crystal; symmetry; case; functional; remark; result
FeB-type TiSi; Pnma; at 4 GPa; LDA (VWN); -; mean density of states in a window of roughly ±0.2 eV centred on E_F 0.307 states/eV per atom
TiCu; P4/mmm; -; GGA-PBEsol; doubtful; "mean density of states in a window of roughly ±0.2 eV centred on E_F 0.891 states/eV per atom; spin polarization near the Fermi level -9.04 %"
TiMo2; Fmmm; -; GGA-PBE; -; "mean density of states in a window of roughly ±0.2 eV centred on E_F 1.032 states/eV per atom; average v_F 4.673 10⁵ m/s"
VTaC2; R-3m; -; GGA-PBEsol; -; mean density of states in a window of roughly ±0.2 eV centred on E_F 0.477 states/eV per atom
AlTaSe2Te2; -; nanosheet, -3% uniaxial strain along a shortest lattice vector; GGA-PBE; -; "mean density of states in a window of roughly ±0.2 eV centred on E_F 0.303 states/eV per atom; uniaxial stress (tension positive) -0.638 N/m"
Mn2B; I4/mcm; on the lattice of Ni2B; LDA; -; mean density of states in a window of roughly ±0.2 eV centred on E_F 0.911 states/eV per atom
MoNb4N5; Immm; -; PBE+SOC; -; mean density of states in a window of roughly ±0.2 eV centred on E_F 0.455 states/eV per atom
VMoN2; P4/mmm; at 6 GPa; GGA-PBE; -; "mean density of states in a window of roughly ±0.2 eV centred on E_F 0.783 states/eV per atom; spin polarization near the Fermi level 14.26 %"
ScNbN2I2; P-6m2; -; RPBE+SOC; doubtful: the average over energy may be far from the value at the Fermi level itself, and can even change the other way; mean density of states in a window of roughly ±0.2 eV centred on E_F 0.614 states/eV per atom
MgAl; P2/m; +1% uniaxial strain along [001]; GGA-PBE; -; mean density of states in a window of roughly ±0.2 eV centred on E_F 0.453 states/eV per atom
HfTaNb2C4; C2/m; -3% biaxial strain in the (001) plane, other dimensions held; GGA-PBEsol; -; "mean density of states in a window of roughly ±0.2 eV centred on E_F 0.304 states/eV per atom; elastic strain energy 55.98 meV per atom; average of the two in-plane principal stresses (tension taken as positive) -27.64 GPa"
B1 ZrN; -; -; PW91; -; "mean density of states in a window of roughly ±0.2 eV centred on E_F 0.340 states/eV per atom; average v_F 10.03 10⁵ m/s"
VSnSe2S2; P3m1; -3% uniaxial strain along [1-100]; LDA; -; "mean density of states in a window of roughly ±0.2 eV centred on E_F 0.365 states/eV per atom; spin polarization near the Fermi level 67.68 %; largest local spin magnetic moment μ_spin 1.222 μ_B"
RhCo; P3m1; -; r²SCAN; -; "mean density of states in a window of roughly ±0.2 eV centred on E_F 1.106 states/eV per atom; average v_F 3.308 10⁵ m/s; spin polarization near the Fermi level -21.08 %; largest local spin magnetic moment μ_spin 2.040 μ_B"
Ti3MoN2; Imm2; +3% uniaxial strain along [001]; LDA+SOC; -; mean density of states in a window of roughly ±0.2 eV centred on E_F 0.711 states/eV per atom
Cu2Co2PAs; P4mm; -; r²SCAN; -; mean density of states in a window of roughly ±0.2 eV centred on E_F 0.545 states/eV per atom
Co2Ni2SiGe3; Pm; -3% uniaxial strain along [010]; r²SCAN; -; mean density of states in a window of roughly ±0.2 eV centred on E_F 0.357 states/eV per atom
Hf2ZrCN; R3m; -1% biaxial strain in the (0001) plane; SCAN; -; "mean density of states in a window of roughly ±0.2 eV centred on E_F 0.687 states/eV per atom; elastic strain energy 3.633 meV per atom; average of the two in-plane principal stresses (tension taken as positive) -4.022 GPa"
Zr3CN; R3c; +2% biaxial strain in the (0001) plane; GGA-PBEsol; -; "mean density of states in a window of roughly ±0.2 eV centred on E_F 0.763 states/eV per atom; elastic strain energy 13.71 meV per atom; average of the two in-plane principal stresses (tension taken as positive) 7.501 GPa"
LiMo3S6; P-3m1; at 4.5 GPa; GGA-PBEsol; -; mean density of states in a window of roughly ±0.2 eV centred on E_F 0.521 states/eV per atom
HfNbCN; P3m1; on the lattice of VNbCN; GGA-PBEsol; -; "mean density of states in a window of roughly ±0.2 eV centred on E_F 0.183 states/eV per atom; average v_F 5.334 10⁵ m/s"
WCrO6; P4/mmm; -; GGA-PBEsol; -; mean density of states in a window of roughly ±0.2 eV centred on E_F 0.501 states/eV per atom
CrVHfN3; I4mm; -; WC; doubtful; "mean density of states in a window of roughly ±0.2 eV centred on E_F 0.497 states/eV per atom; spin polarization near the Fermi level -31.81 %; largest local spin magnetic moment μ_spin 2.107 μ_B"
Sr2FeNbO6; P4/mmm; -; r²SCAN; -; "mean density of states in a window of roughly ±0.2 eV centred on E_F 0.139 states/eV per atom; spin polarization near the Fermi level -49.53 %; largest local spin magnetic moment μ_spin 4.017 μ_B"